Simulation summary

single Ti atom adsorbed on Ir(100) by r2SCAN+rVV10 (remark: this method missed its lab check on barriers) => hopping diffusion barrier in the easiest direction 1.021 eV, barrier for exchange with a surface atom 1.602 eV
amorphous InGaZnO_x (In/Ga/Zn molar ratio 2/3/1), Ga atom (bonded to 4 O; 2.76 Å from the defect) at interstitial H (charge +1; as a hydroxyl; nearest metals Ga at 2.6 Å, Ga at 2.6 Å, In at 2.7 Å, Zn at 2.8 Å and Ga at 2.8 Å) by HSE06 on r2SCAN geometries (remark: such values missed their lab check; a learned potential made the glass; includes a lasting rearrangement of the glass) => quadrupole coupling C_Q of ⁷¹Ga 19.1 MHz
wurtzite AlN, V_N–Zn_Al center, charge -1, spin 1/2, about Cs symmetry, nucleus: Al with 4 N at 1.87 to 1.89 Å, 3.05 Å from the atom with the most spin by DFT-HSE06 (remark: the isotropic part lacks core polarization) => principal ²⁷Al hyperfine value (smallest in size) 14.7 MHz, principal ²⁷Al hyperfine value (middle in size) 14.9 MHz, principal ²⁷Al hyperfine value (largest in size) 18.9 MHz
clean amorphous Al2O3 surface, surface Al atom (bonded to 5 O, and to O of the adsorbate; 0.9 Å below the adsorbate-free surface's top heavy atom) beside intact adsorbed acetylacetone (enol), at a coverage of 0.90/nm² by r2SCAN ΔSCF on r2SCAN+rVV10 geometries (remark: one small patch, and a learned potential made the glass; its calibration, in a metal, may not carry over; at best metastable, as a reacted form is lower) => core-level Al 2p3/2 binding energy (from the vacuum level of the adsorbate-free surface, calibrated to one measured line) 80.24 eV
amorphous In-Ga-Zn oxide (In:Ga:Zn = 3:1:1), In atom (bonded to 5 O; 2.68 Å from the defect) at interstitial H (charge -1; as a hydroxyl; nearest metals In at 2.7 Å, In at 2.7 Å, In at 2.7 Å, In at 2.8 Å and Ga at 3.1 Å) by HSE06 on r2SCAN geometries (remark: such values missed their lab check, which had only other elements; a learned potential made the glass; metals trap two of the electrons, and in HSE06 such forms are almost never as stable as charge +1; includes a lasting rearrangement of the glass) => quadrupole coupling C_Q of ¹¹⁵In 277 MHz
Sn substituting for Si at the (131) twin boundary in C54 TiSi2, one solute atom per 0.73 nm², with a the shortest axis and c the longest by DFT-r2SCAN (remark: not checked against measurements) => Rice-Wang change in the work of separation per solute atom (negative if embrittling) (solute at its most stable site on either fracture surface) -1.50 eV, change in the work of separation per area (solute at its most stable site on either fracture surface) -0.33 J/m², free-surface segregation energy from a substitutional site in bulk TiSi2 (negative if bound) (solute at its most stable site on either fracture surface) -1.61 eV
the gas-phase dissociative electron attachment e⁻ + SbH2(OtBu) → SbH(OtBu)⁻ + H by ωB97M-V//ωB97X-D3(BJ) (remark: not checked against measurements) => thermochemical threshold energy at 0 K 1.43 eV
reaction MoCp(CO)2(NO)(g) + 11/16 CH3CH2OH(g) → Mo(s) + 7/8 CpH(g) + 1/8 CH2CHCCH(g) + 11/16 CH3CHO(g) + 3/2 CO2(g) + 5/8 HCN(g) + 3/16 N2(g) by CCSD(T) with measured sublimation enthalpies => reaction enthalpy at 298 K -0.91 eV
a free-standing (100) film of 8 cation layers cut from tetragonal (P42/nmc) Hf0.5Zr0.5O2, indexed on a 3.6 × 3.6 × 5.2 Å cell, Hf and Zr in alternate planes, at -3% biaxial strain, bare by PBEsol on r2SCAN+rVV10 geometries (remark: not checked against measurements; the film left that phase as it relaxed, and what it became depends on the search) => magnitude of the difference between its faces' vacuum levels 0.00 eV
amorphous indium aluminum zinc oxide (In:Al:Zn = 3:1:2 in atomic ratio) with interstitial hydrogen, 154-atom model no. 2 by HSE06 (relaxed in HSE06) + transition-state theory with r2SCAN prefactors (remark: a learned potential made the glass; the activation energy is too high, to judge by measurements on In-Ga-Zn oxides) => activation energy of the defect's diffusivity (charge +1, 100 to 400 °C) 1.35 eV, log10 of the diffusivity's Arrhenius prefactor in cm²/s (charge +1, 100 to 400 °C) -0.9
V2N (P-31m), Os dissolved, chemical-potential range limited by precipitation of the pure elements or by vacancies forming spontaneously, without other compounds as competing phases by DFT-r2SCAN (remark: not checked against measurements) => equilibrium activation energy of diffusion as an interstitial, from its most stable site (V-rich) 5.20 eV, equilibrium activation energy of diffusion as an interstitial, from its most stable site (N-rich) 6.84 eV
wurtzite ZnO (P6_3mc), Al_Zn–Ag_Zn center, charge +1, spin 1/2, about C1 symmetry, nucleus: O with 3 Zn at 1.95 to 1.97 Å and 1 Ag at 2.10 Å, 2.1 Å from the atom with the most spin by PBEsol on HSE06 geometries => isotropic ¹⁷O hyperfine coupling a -10.8 MHz, axial ¹⁷O hyperfine coupling b (A∥ = a + 2b) -20.5 MHz, quadrupole coupling eQVzz/h of ¹⁷O -1.81 MHz, net spin on the atom (in its Voronoi cell) 0.128 electrons